Simulation summary

With unimolecular rate theory on ωB97M-V//PBE0-D3(BJ), we obtain for gaseous Cu(iPr-amd) (10 Pa in 100 Pa of N2, iPr-amd: N,N'-diisopropylacetamidinate) (remark: this method missed its lab check on main-group rates; the vapour is mostly oligomers, which may decompose faster; faster routes may be missing) a log10 of the total one-step unimolecular decomposition rate by way of monomers in s⁻¹ (400 °C) of -0.9.